Calculations on In4AlN3P2 (No. 8) with r²SCAN-L yield a DOS near EF (about ±0.2 eV) of 0.042 states/eV per atom.